First-principles data

formula	symmetry	case	functional	remark	result
hexagonal BN	-	carbon–carbon defect pair (C(B)–C(N)), at the measured lattice, charge +1, spin 1/2, about C2v symmetry, nucleus: C with 2 N at 1.36 Å and 1 C at 1.43 Å, part of the defect, 1.43 Å from the atom with the most spin	PBEsol on HSE06 geometries	-	¹³C isotropic hyperfine parameter a_iso -15.6 MHz; anisotropic ¹³C HFC A_aniso (A∥ = A_iso + 2A_aniso) -1.64 MHz; N↑ − N↓ in the atom's Voronoi cell 0.032 electrons
Mo(N(CH3)2)4(NH3)* → Mo(N(CH3)2)4* + NH3* over Mo/N-terminated β-Mo2N(001)	-	-	r2SCAN+rVV10//rev-vdW-DF2	the same calculation in rev-vdW-DF2 missed its lab check; may include the slab's own magnetism; the barrier may be far too high, as the path may not begin at the reactant's lowest pose; no saddle, as the path falls straight to the products; further bonds break past the saddle	peak energy of the proposed reaction pathway with respect to the adsorbed reactant 0.54 eV
HF2⁻ attack on a GeH2(SiH3)-SiH3 cluster representing SiGe with Ge–Si bond rupture in aqueous medium	-	adduct-free direct pathway, 1 M etchant, 2 added explicit waters	ωB97M-V/C-PCM//B3LYP-D4	this method missed its lab check; the change with temperature is unreliable; ωB97M-V's barriers for Ge and SiGe are far above those from measured etch rates	log10 of the per-bond transition state theory rate in s⁻¹ at 80 °C in 1 M etchant -12.2
Ni2Al3	P-3m1	isolated 0.2 nm thick (11-20) slab, conduction along [0001] at 300 K, thickness of 1 atomic plane	PBEsol on rescaled r2SCAN geometries	not checked against measurements	ballistic conductance per unit width at E − E_F = -0.2 eV 2.95 G₀/nm; ballistic conductance per unit width at E − E_F = -0.1 eV 3.61 G₀/nm; ballistic conductance per unit width at E − E_F = +0.1 eV 3.24 G₀/nm; ballistic conductance per unit width at E − E_F = +0.2 eV 3.30 G₀/nm
OH-terminated amorphous SiO2 (4.1 OH nm⁻²)	-	C atom (in a molecule with no bond to the surface; bonded to 3 H and C; one of 3 alike) of intact adsorbed tBuOH, adsorbate coverage of 0.69 per nm²	r2SCAN ΔSCF on r2SCAN+rVV10 geometries	not checked against measurements; one small patch, and a learned potential made the glass; the surface is metastable, as it has a lower form	core-level C 1s binding-energy shift (relative to C bonded to 3 H and C in gaseous tBuOH) -0.06 eV; initial-state part of the C 1s shift (relative to C bonded to 3 H and C in gaseous tBuOH) 0.52 eV; final-state (screening) part of the C 1s shift (relative to C bonded to 3 H and C in gaseous tBuOH) -0.58 eV
hydroxylated monoclinic HfO2(-111), with 2.3 terminal OH and 2.3 bridging OH per nm²	-	band of the Mo-O stretch of O bonded to three Hf and Mo (mixed with the symmetric Mo-F stretch of F bonded to Hf and Mo; one mode per cell) at the reacting site after the step O-H* + MoF6 → O-MoF5* + HF, 1.3 nm² cell	PBEsol	other bonds also changed, which the equation doesn't show; the product may have lower forms	d_avg of the bonds involved in the stretching mode 2.025 Å
bare rutile SnO2(110) slab	-	etch step NF3(g) → 2 F (each on 1 Sn) + NF (on 1 O) (NF3 breaking its N-F bond), 1.29 nm² surface cell	rev-vdW-DF2//r2SCAN+rVV10	not checked against measurements; sensitive to the slab's thickness	activation barrier relative to the adsorbed reactants 0.07 eV; TS energy relative to isolated reactants -0.27 eV; E_a,rev 2.97 eV; overall reaction barrier, taken as the greatest climb from any state to one after it 0.07 eV
CuAl2	I4/mcm	La on Al's site, rich limits set by the pure elements or spontaneous vacancies, ignoring other compounds	r²SCAN	not checked against measurements	dissolution energy of La from bulk La (Cu-rich) -0.09 eV; dissolution energy of La from bulk La (Al-rich) 0.15 eV
(110) surface of α-PbO2-type (Pbcn) GeO2	-	at a water chemical potential of -1.0 eV relative to the isolated molecule at 0 K, lowest termination found	r2SCAN+rVV10	this method missed its lab check	γ 0.66 J/m²
clean Si(001)-2×1, strained by +1.5% in its plane	-	reaction Ga (adatom) + Si (top layer) → Ga (top layer) + Si (adatom) (an adatom's exchange into the top layer), 2.44 nm² cell	HSE06-D3(BJ)//r2SCAN+rVV10	not checked against measurements; a bare dimer is flat rather than buckled in some state; its electronic state is in doubt; on this stretched face a flat dimer may be lower	E_a, largest rise from a local minimum to a saddle point 1.42 eV; reverse activation barrier, largest minimum-to-saddle rise 0.92 eV
Zn2SnO4 (P4122) with W on 6.25% of the Zn sites (1.5×10²¹ cm⁻³)	-	periodic array of neutral dopants, site beside 6 O, at the undoped r2SCAN lattice, site symmetry 2, no spin-orbit coupling	HSE06 on r2SCAN geometries	not checked against measurements	height of the Fermi level above the conduction band bottom in the undoped crystal with the same free-electron density and a uniform neutralising background 1.439 eV
organosilicate glass (SiCOH) with CH2 as a quarter of its bridges (modelled as Si32C16O48H32)	-	reaction Si-O + CH3OH → Si-OCH3 + H-O of one molecule with one Si-O bond, at one 1.62 Å bond picked as typical, with the attacked Si bonded to 3 O and 1 C, and the leaving O to 2 Si at an angle of 133° to the bond, in the product	r2SCAN+rVV10	the glass is a bond-switching model	distance between the attacked Si and the leaving O 2.96 Å; distance from the molecule-derived O to the attacked Si site 1.64 Å; O(molecule)–H(transferred) distance 3.29 Å; O(leaving)–H(transferred) distance 0.97 Å
reaction Al(hfac)Cl* → Al(hfac)* + Cl* on Al/Cu-terminated η2-CuAl(001) (axes b < c < a)	-	hfac: hexafluoroacetylacetonate	harmonic transition-state theory on RPBE//rev-vdW-DF2	-	log10(k_f/s⁻¹) at 200 °C 4.2; log10(k_f/s⁻¹) at 300 °C 5.7; log10(k_f/s⁻¹) at 400 °C 6.7; log10 of the backward rate constant in site⁻¹ s⁻¹ at 300 °C and unit coverages 9.5
amorphous In-Ga-Zn-O (In:Ga:Zn = 1:4:1)	-	O atom (bonded to 2 In and 1 Ga at 1.91 to 2.16 Å), pristine structure from quench run 3	LAK on r2SCAN geometries	such values missed their lab check; a learned potential made the glass	C_Q(¹⁷O) 4.31 MHz
polar Pca2₁ phase of ZrO2 with 6.25 cat.% La and 6.25 cat.% Ta	-	(001) film, +2% biaxial strain, Zr28La2Ta2O64 SQS cell, homogeneous polarization switching with polar and spacer layers interchanged	HSE06 on r2SCAN+rVV10 geometries	not checked against measurements; the path passes a structure below both polar states; the band's highest image may be no saddle	polarisation switching barrier 17.0 meV per formula unit
Pd 3-atom cluster supported on TiN(111) with a complete F layer occupying the next layer of N sites	-	most stable three-dimensional or standing geometry	r2SCAN+rVV10	an idealized termination	min. d(Pd–Pd), intracluster 2.50 Å; d_min(F_surf) 2.30 Å; Σq_Bader over the cluster atoms -0.08 e; Hirshfeld net spin population N↑ − N↓ of the cluster 1.1 μB; E_adh (vs. isolated cluster at its as-adsorbed geometry, positive if bound) 0.95 eV
amorphous Ga-Zn-O with Ga:Zn = 2:1	-	Ga atom (with a share of the trapped electrons; neighbours O at 1.89, 1.91 and 1.97 Å; nearest metal Ga at 2.53 Å; 3.12 Å from the defect) at an O vacancy holding one H (charge -1; as H on metal; the missing O was bonded to 2 Ga and 1 Zn; nearest metals Ga at 1.8 Å, Ga at 1.9 Å, Ga at 3.1 Å, Ga at 3.1 Å and Zn at 3.3 Å)	r²SCAN	not checked against measurements; a learned potential made the glass; metals trap two of the electrons; without the cell's charged background, about 0.2 eV higher per unit of positive charge; with the core hole its sign may differ	Ga 1s binding energy shift without final-state effects, relative to the Ga average in the defect-free film 0.07 eV; Ga 1s BE shift (initial state only, same atom, defective minus pristine) 0.14 eV
an O vacancy with added H near the interface of monoclinic HfO2(001) on amorphous SiO2	-	2.5 Å into the monoclinic HfO2 from interface 1	r²SCAN	one site in one model; a nearby site is lower; a lower state of another sort isn't counted; not checked against measurements	energy gain on capture of a free H atom (positive if bound) without change of the charge state +1 3.71 eV; binding energy (positive if bound) relative to a free H atom (Fermi level at mid-gap of monoclinic HfO2) 3.19 eV
pre-reaction complex of the gas-phase oxidative addition Ru(CH2CHCH2)2 + N2H4 → Ru(CH2CHCH2)2(NH2)2	-	singlet state	ωB97X-D3(BJ)	-	relative entropy at 298 K and 1 bar (vs. separated reactants) -169.4 J/(mol K); Hirshfeld group charge Q of the atoms originating from the first reactant -0.17 e
amorphous In-Ga-Zn-O (In:Ga:Zn = 5:1:3)	-	13 O atoms (those within 4 Å of the defect) at an O vacancy (charge 0; the missing O was bonded to 3 In and 1 Zn; nearest metals Zn at 1.7 Å, In at 2.0 Å, In at 2.2 Å, In at 2.8 Å and Zn at 3.0 Å)	r²SCAN	not checked against measurements; a learned potential made the glass; it may ionize in a larger cell	mean initial-state chemical shift in O 1s binding energy with respect to the same sites in the defect-free host -0.01 eV
zinc on the aluminum site near the interface of a-Al2O3 on a-InGa3Zn2O8	-	2.0 Å into the amorphous Al2O3 from interface 2, at a site bonded to 4 O, Fermi level at the VBM of amorphous InGa3Zn2O8, against hcp Zn and fcc Al	HISS	one site in one model; a hybrid's energy for a metal is a doubtful reference; not checked against measurements	formation energy of the defect with charge q = 0 5.70 eV; formation energy of the defect with charge q = -1 7.80 eV
Ni adatom on Pt(100)	-	-	RPBE	the same calculation in r2SCAN+rVV10 missed its lab check on metal adatoms	E_ads (vs. isolated atom, negative = bound) -4.014 eV
wurtzite-structure CdSe (P6₃mc) with an In concentration of 1.1×10²¹ cm⁻³, i.e. 6.25% of the Cd replaced	-	periodic impurity array (q = 0), undoped r2SCAN+rVV10 latt. params., w/o SOC	r²SCAN	the same calculation in HSE06 missed its lab check	computed band gap change of the undoped host at the same electron concentration in a jellium background -0.033 eV; optical bandgap increase of the undoped host with as many excess electrons in a homogeneous neutralizing background 1.533 eV; Drude effective mass of the pure host with as many conduction electrons on a homogeneous positive background 0.469 m0; unscreened plasma frequency of the undoped host with the same number of electrons in a jellium background 1.80 eV
alpha-Al2O3	R-3c	Cl on O's site next to Ge on Al's site, charge +1, spin 1/2, about C1 symmetry, nucleus: O with 1 Ge at 1.83 Å and 3 Al at 1.85 to 2.02 Å, 1.83 Å from the atom with the most spin	r2SCAN on HSE06 geometries	this charge is never the stable one; in a test radical the isotropic part was over 25% off the all-electron value	isotropic ¹⁷O HFCC -109 MHz; anisotropic part b of the ¹⁷O hyperfine interaction (A∥ = a_iso + 2b) -18.9 MHz
bixbyite Sc2O3	-	magnesium–hydrogen defect pair (Mg(Sc)–H(i)), charge 0, on the Sc site with 6 O at 2.08 to 2.16 Å, atom: O with 3 Sc at 2.05 to 2.13 Å and 1 Mg at 2.09 Å, 2.1 Å from the defect	r²SCAN	-	ground-state Bader charge of O -1.41 e; shift in the QTAIM atomic charge of O from its value in the defect-free crystal -0.03 e
AlH3(N(CH3)3) adsorbed on Al-terminated RuAl(100) precovered with 13.0 F per nm²	-	surface cell area 1.07 nm²	optB88-vdW//rev-vdW-DF2	the same calculation in rev-vdW-DF2 missed its lab check on clean surfaces; the layer rearranges into a higher form than its reference, and a lower one may exist; an adsorbed state may be short-lived	adsorption energy ΔE_ads (exothermic negative) -2.12 eV; coverage-induced change in adsorption energy from the clean surface (positive if weaker) -0.04 eV
amorphous In-Zn oxide (In:Zn = 1:5)	-	O atom (bonded to 1 In and 3 Zn; 3.00 Å from the defect) at an O vacancy (charge +2; the missing O was bonded to 1 In and 3 Zn; nearest metals Zn at 2.2 Å, In at 2.3 Å, Zn at 2.3 Å, Zn at 2.5 Å and Zn at 3.3 Å)	r²SCAN	not checked against measurements; a learned potential made the glass; without the cell's charged background, about 0.2 eV higher per unit of positive charge; with the core hole its sign may differ	O 1s binding energy shift without final-state effects, relative to the O average in the defect-free film 0.23 eV; O 1s BE shift (initial state only, same atom, defective minus pristine) 0.34 eV
alpha-GaN	-	calcium–silicon defect pair (Ca(Ga)–Si(Ga)), charge +1, spin 1/2, about C1 symmetry, nucleus: N with 4 Ga at 1.93 to 1.96 Å, 2.89 Å from the atom with the most spin	HSE06	-	isotropic ¹⁴N hfcc 4.10 MHz; ¹⁴N dipolar HFCC A_dip (A∥ = A_iso + 2A_dip) 3.45 MHz; quadrupolar coupling constant C_Q for nitrogen-14 0.25 MHz; EFG asymmetry parameter η 0.44; N↑ − N↓ in the atom's Voronoi cell 0.061 electrons; l = 0 projected spin population in the atom's PAW sphere 0.002 electrons
bare Au(111)	-	ordered monolayer of the phosphonic acid C18H39O3P (R-PO(OH)2 → RPO3* + H2, R = octadecyl), 4.58 molecules per nm², 1 per cell	BEEF-vdW on rev-vdW-DF2 geometries	not checked against measurements; without the herringbone reconstruction	reaction energy per molecule relative to the uncoated surface and gas-phase molecules (negative = favorable) 0.68 eV; bare-surface work function Φ_0 5.33 eV
Er-doped polar orthorhombic ZrO2 (Pca2₁) with Er on 6.25% of cation sites and charge-compensating vacancies on 1.56% of O sites	-	(111) film, -2% biaxial strain, Zr30Er2O63 SQS cell, homogeneous polarization switching with polar and spacer layers interchanged	r²SCAN	not checked against measurements	polarisation switching barrier 31.1 meV per formula unit; end-point energy difference of the switching path (final minus initial) at fixed dopant arrangement 18.2 meV per formula unit; spontaneous polarization P_s (half the switched charge along c) 50.5 μC/cm²
bilayer of MoSiGeN4 (N-Ge-N-Mo-N-Si-N from the bottom) on MoSi2N4 in AbBcBbA BaAcAaB stacking	-	stacking order: bottom → top, anions: uppercase, in-plane lattices: strained to match	rev-vdW-DF2 with spin-orbit coupling	not checked against measurements	valence band maximum at the Γ point with respect to the top-surface vacuum level -4.854 eV; share of the VBM partial charge density in layer 1 from the bottom 98 %; share of the VBM partial charge density in layer 2 from the bottom 2 %; CBM at K vs. vacuum (top surface) -3.946 eV; fraction of the CBM state localized on layer 1 from the bottom 0.00 %; fraction of the CBM state localized on layer 2 from the bottom 100 %
Si(110), with one H on each top Si atom	-	etch step (*Si)(*SiH)2Si(NH2) + HCl(g) → (*Si)(*SiH)SiCl(NH2) + *SiH2 (HCl breaking the Si-Si chain bond), 1.25 nm² cell	r2SCAN+rVV10	-	outward dipole moment of the cell at the TS relative to the unreacted surface -0.63 e Å; Hirshfeld charge on the reacting Cl atom at the transition state -0.33 e; Hirshfeld charge on the reacting H atom at the transition state -0.05 e; change in outward dipole moment per cell from the initial surface to the adsorbed products -0.19 e Å